| crystal | case | theory | remark | result |
|---|---|---|---|---|
| clean W(110) | reaction MoO2Cl2 → MoO2Cl2* (between the inhibitors) at a full inhibitor layer of pyridine (bound by pyridine → C5H4N* + ½ H2; 4.7 per nm²), 1.48 nm² cell, gas at 10 Pa | transition-state theory on r2SCAN+rVV10 | not checked against measurements; from a constrained structure, not a true saddle; the adsorbed precursor is ionized, so this holds only at about one per cell; the inhibitors move aside, over an unknown barrier; the product can fall back, so it assumes a further step that takes 1 s; the top may be a constrained point on the way into the layer; with estimated vibrations | log10 of the site-normalised net rate (s⁻¹) at 250 °C, parallel reactions not considered 3.7; log10 of the site-normalised net rate (s⁻¹) at 400 °C, parallel reactions not considered -0.2; log10 of the site-normalised net rate (s⁻¹) at 550 °C, parallel reactions not considered -2.7 |
| amorphous SiO2 with 4.1 OH per nm² | reaction O-H* + HfCl4 → O-HfCl3* + HCl at a full inhibitor layer of 1,3-diisopropylimidazol-2-ylidene (bound by IiPr + H* → C9H17N2*; 0.7 per nm²), 1.45 nm² cell, gas at 10 Pa | transition-state theory on ωB97M-V//r2SCAN+rVV10 | not checked against measurements; one patch of a glass that a learned potential made; the slab has a lower form; with estimated vibrations | log10 of the site-normalised net rate (s⁻¹) at 150 °C, parallel reactions not considered -1.6; log10 of the site-normalised net rate (s⁻¹) at 250 °C, parallel reactions not considered 1.2; log10 of the site-normalised net rate (s⁻¹) at 350 °C, parallel reactions not considered 3.1 |
| clean TiN(100) | reaction [Cl]* + Ru(EtCp)2 → EtCp* + [Cl]Ru(EtCp) (Ru(EtCp)2 = bis(ethylcyclopentadienyl)ruthenium) at a full inhibitor layer of dichlorodimethylsilane (bound by SiMe2Cl2 → SiC2H6Cl* + Cl*; 1.7 per nm²), 1.78 nm² cell, gas at 10 Pa | transition-state theory on optB88-vdW//r2SCAN+rVV10 | not checked against measurements; no saddle was found; the products lie above the transition state; with estimated vibrations | log10 of the site-normalised net rate (s⁻¹) at 150 °C, parallel reactions not considered -31.7; log10 of the site-normalised net rate (s⁻¹) at 250 °C, parallel reactions not considered -25.1; log10 of the site-normalised net rate (s⁻¹) at 350 °C, parallel reactions not considered -20.7 |
| bare Cu(111) | reaction [C6H5N]H* + SiH3(NiPr2) → [C6H5N]SiH3* + HNiPr2 (SiH3(NiPr2) = (diisopropylamino)silane) at a full inhibitor layer of aniline (bound by aniline → C6H6N* + ½ H2; 5.4 per nm²), less one molecule per cell,, 1.48 nm² cell, gas at 10 Pa | transition-state theory on rev-vdW-DF2//r2SCAN+rVV10 | not checked against measurements; a higher saddle may lie on the way; an unconfirmed saddle; other bonds change too; with estimated vibrations | log10 of the site-normalised net rate (s⁻¹) at 150 °C, parallel reactions not considered -18.7; log10 of the site-normalised net rate (s⁻¹) at 250 °C, parallel reactions not considered -15.4; log10 of the site-normalised net rate (s⁻¹) at 350 °C, parallel reactions not considered -13.1 |
| hydroxylated m-ZrO₂(1̄11) with 4.5 × 10¹⁴ bridging OH/cm² | reaction [C6H5N]H* + MoO2Cl2 → [C6H5N]MoO2Cl* + HCl at a full inhibitor layer of aniline (bound by aniline + OH* → C6H6N* + H2O; 2.3 per nm²), less one molecule per cell,, 1.33 nm² cell, gas at 10 Pa | transition-state theory on HSE06-D3(BJ)//r2SCAN+rVV10 | not checked against measurements; an upper limit; with estimated vibrations | log10 of the site-normalised net rate (s⁻¹) at 250 °C, parallel reactions not considered 4.2; log10 of the site-normalised net rate (s⁻¹) at 400 °C, parallel reactions not considered 4.2; log10 of the site-normalised net rate (s⁻¹) at 550 °C, parallel reactions not considered 4.1 |
| clean Mo(110) | reaction [C4H9S]* + AlEt3 → Et* + [C4H9S]AlEt2 (AlEt3 = triethylaluminium) at a full inhibitor layer of butanethiol (bound by BuSH → C4H9S* + ½ H2; 5.9 per nm²), less one molecule per cell,, 1.54 nm² cell, gas at 10 Pa | transition-state theory on rev-vdW-DF2//r2SCAN+rVV10 | not checked against measurements; a higher saddle may lie on the way; from a constrained structure, not a true saddle; the separated products may be too high; the top may be a constrained point on the way into the layer; with estimated vibrations | log10 of the site-normalised net rate (s⁻¹) at 150 °C, parallel reactions not considered -22.4; log10 of the site-normalised net rate (s⁻¹) at 250 °C, parallel reactions not considered -18.6; log10 of the site-normalised net rate (s⁻¹) at 350 °C, parallel reactions not considered -16.1 |
| amorphous HfO2 with 6.7 OH per nm² | reaction O-[C5H13O2Si]* + Hf(NMe2)4 → O-Hf(NMe2)3* + [C5H13O2Si]NMe2* (Hf(NMe2)4 = tetrakis(dimethylamido)hafnium) at a full inhibitor layer of trimethoxy(propyl)silane (bound by Si(nPr)(OMe)3 + H* → SiC5H13O2* + CH4O; 2.5 per nm²), less one molecule per cell,, 1.19 nm² cell, gas at 10 Pa | transition-state theory on optB88-vdW//r2SCAN+rVV10 | not checked against measurements; a by-product's leaving isn't counted; from a constrained structure, not a true saddle; one patch of a glass that a learned potential made; other bonds change too; the product can fall back, so it assumes a further step that takes 1 s; the true top may be higher; with estimated vibrations | log10 of the site-normalised net rate (s⁻¹) at 150 °C, parallel reactions not considered -16.3; log10 of the site-normalised net rate (s⁻¹) at 250 °C, parallel reactions not considered -17.2; log10 of the site-normalised net rate (s⁻¹) at 350 °C, parallel reactions not considered -17.7 |
| bare Ru(0001) | reaction [C6H5N]H* + AlEt3 → [C6H5N]AlEt2* + C2H6 (AlEt3 = triethylaluminium) at a full inhibitor layer of aniline (bound by aniline → C6H6N* + ½ H2; 1.9 per nm²), 1.57 nm² cell, gas at 10 Pa | transition-state theory on rev-vdW-DF2//r2SCAN+rVV10 | not checked against measurements; a higher saddle may lie on the way; with estimated vibrations | log10 of the site-normalised net rate (s⁻¹) at 150 °C, parallel reactions not considered 0.6; log10 of the site-normalised net rate (s⁻¹) at 250 °C, parallel reactions not considered 2.7; log10 of the site-normalised net rate (s⁻¹) at 350 °C, parallel reactions not considered 2.3 |